According to harmonic transition-state theory on r2SCAN+rVV10//rev-vdW-DF2, the elementary step Mo(PF3)6* → Mo(PF3)5* + PF3* on the Mo/N termination of β-Mo2N(001) (remark: the same calculation in rev-vdW-DF2 missed its lab check on barriers; a lower path, on which other bonds change too, may exist; only an estimate, as no saddle converged; further bonds break past the saddle) has a log10 of the forward rate constant in s⁻¹ at 200 °C of 5.5, a log10 of the forward rate constant in s⁻¹ at 300 °C of 6.6, a log10 of the forward rate constant in s⁻¹ at 400 °C of 7.4, a log10 of the reverse rate constant in s⁻¹ at 300 °C, per site at unit coverages of -17.2 and a log10 of the reactive sticking coefficient at 300 °C of -3.3.
At the PBE0-D3(BJ)/SMD//B3LYP-D4 level, the aqueous oxidation of the Si-Sb bond of SiH2(OH)-SbH2 (a cluster model of antimony-doped silicon) by peracetic acid with HF (+3 explicit H2O, [preassociated etchant] = 1 M, one-step oxidation) (remark: this method missed its lab check; the change with temperature is unreliable) shows a base-10 logarithm of the per-bond Eyring rate in s⁻¹ at 80 °C and a pre-associated etchant concentration of 1 mol L⁻¹ of 1.2.
At the r²SCAN level, an O atom (bonded to 2 In and 2 Zn at 1.94 to 2.20 Å) in a-InZnO (In:Zn = 5:1) (melt-quench model no. 5, without defects) (remark: such values missed their lab check; a learned potential made the glass; the sign means little, as η is near 1) shows a C_Q(¹⁷O) of 1.23 MHz and a quadrupolar asymmetry parameter ηQ of 0.94.
According to HSE, Al on In's site next to Al on In's site in bixbyite In2O3 [Ia-3] (charge +1, spin 1/2, on the In site with 6 O at a mean 2.18 Å and the In site with 6 O at a mean 2.19 Å, about C1 symmetry, nucleus: In with 6 O at 2.11 to 2.32 Å, 2.32 Å from the atom with the most spin) has a ¹¹⁵In nuclear quadrupole coupling constant of -158 MHz, an electric field gradient asymmetry parameter of 0.64, a Voronoi atomic spin population ρ of -0.009 electrons, a site-projected net spin of s character (PAW sphere) of -0.010 electrons, a net p-electron spin within the atom's projector augmented-wave sphere of -0.008 electrons and an atomic d spin population ρd (PAW sphere) of 0.005 electrons.
At the r2SCAN+rVV10 level, an adsorbed palladium cluster of 3 atoms on single-layer MoTe2 (remark: this method missed its lab check; reactions weren't searched for, so a lower one may exist) shows a ΔE (surface-bond-breaking vs lowest-energy intact configuration) of -0.50 eV.
According to ωB97M-V//r2SCAN+rVV10, the etch step (*O)3Si(OH) + HF(g) + NH3(g) → (*O)3SiF + H2O(g) + NH3(g) (HF replacing OH, with NH3 as the proton's relay) on α-cristobalite SiO2(101) with 4.9 single silanols per nm² (1.63 nm² cell) (remark: r2SCAN+rVV10 missed its lab check on barriers; a higher saddle may lie on the way; other bonds change too; the saddle covers only a later part of the step) has an activation energy from the adsorbed state of 1.00 eV and a largest cumulative energy rise from any state to a later one on the reaction and desorption pathway of 1.26 eV.
At the HSE06 on r2SCAN geometries level, an O atom (bonded to 3 Ga at 1.83 to 1.96 Å) in a-GaZnO (Ga:Zn = 5:1) (melt-quench model no. 7, without defects) (remark: such values missed their lab check; a learned potential made the glass) shows a C_Q(¹⁷O) of 5.42 MHz.
According to ωB97M-V//ωB97X-D3(BJ), the gas-phase dissociation WCl5(OSiMe3)⁺ → WCl4(OSiMe3)⁺ + Cl (remark: not checked against measurements; the ion is at best metastable) has a D(0 K) of 0.56 eV.
According to rev-vdW-DF2, an ordered monolayer of C6H6O (R-OH → RO* + ½ H2, R = phenyl) on clean W(110) (remark: not checked against measurements; a small difference, which magnifies errors; at one density or more, a ring has leant over, and binds through its carbons) has an incremental reaction energy per added molecule (3.54 → 4.04 nm⁻², negative if exothermic) of -5.0 eV and an incremental reaction energy per added molecule (4.04 → 4.72 nm⁻², negative if exothermic) of -1.3 eV.
At the r2SCAN+rVV10 level, single Cd atom on suspended single-layer 1H-MoSe2 with one V_Se in the top face (where the adatom comes to rest after approaching the upper face) shows a net Bader charge of Cd of 0.40 e, a Hirshfeld moment on Cd of 0.12 μB, a net magnetic moment (spin) of 2 μB and a shortest Cd–Mo interatomic distance of 2.83 Å.
At the HSE06 + one-dimensional multiphonon theory level, a nearest-neighbor Sn_Si–C_i pair in diamond cubic Si (M_tot = 1 μ_B at q = +1, M_tot = 0 μ_B at q = 0) (remark: other routes probably dominate; such values missed their lab check badly, and real capture can be far faster) shows a direct non-radiative multiphonon capture cross-section for holes at 300 K, defect initially in charge state 0 of 6.9e-16 cm², a direct non-radiative multiphonon capture cross-section for holes at 150 K, defect initially in charge state 0 of 3.2e-16 cm², a direct non-radiative multiphonon capture cross-section for holes at 450 K, defect initially in charge state 0 of 1.2e-15 cm², a hole trapping coefficient at 300 K via direct multiphonon emission, trap charge state 0 prior to capture of 1.1e-08 cm³/s and an Ea of the hole-capture cross-section σp(T) around 300 K (initial charge state q = 0) of 0.04 eV.
According to optB88-vdW//rev-vdW-DF2, O3 coadsorbed with acac on Rh(211) (acac preadsorbed at 1.7 nm⁻²) (1.78 nm² cell, acac: acetylacetonate) (remark: the same calculation in rev-vdW-DF2 missed its lab check on clean surfaces; an adsorbed state may be short-lived; only a state on top of the layer, and a chemisorbed one may have been missed; it may split as it lands) has an adsorption energy E_ads (negative = bound) of -0.68 eV.